Calculated properties

tetragonal LiBa<sub>2</sub>NpO<sub>6</sub> (I4/m), element: Np; harmonic phonons in HSE06 (as a correction to r2SCAN's); minimum Γ-point optical mode frequency with the HSE06 hybrid functional (imaginary modes negative): 35 cm^-1; highest Γ-point phonon frequency without LO-TO splitting (HSE06): 761 cm^-1; HSE06-calculated lowest vibrational frequency among modes that double the unit cell (negative for an unstable mode): 44 cm^-1; largest imaginary phonon frequency (HSE06, given as negative, 0 if none): 0 cm^-1; HSE06 maximum phonon frequency ω<sub>max</sub>: 761 cm^-1; HSE06 mean phonon frequency ⟨ω⟩: 270 cm^-1
tetragonal LiTlO<sub>2</sub> (I4<sub>1</sub>/amd), element: Li; harmonic phonons in HSE06 (as a correction to r2SCAN's); minimum Γ-point optical mode frequency with the HSE06 hybrid functional (imaginary modes negative): -10 cm^-1; highest Γ-point phonon frequency without LO-TO splitting (HSE06): 476 cm^-1; HSE06-calculated lowest vibrational frequency among modes that double the unit cell (negative for an unstable mode): -67 cm^-1; largest imaginary phonon frequency (HSE06, given as negative, 0 if none): -67 cm^-1; HSE06 maximum phonon frequency ω<sub>max</sub>: 575 cm^-1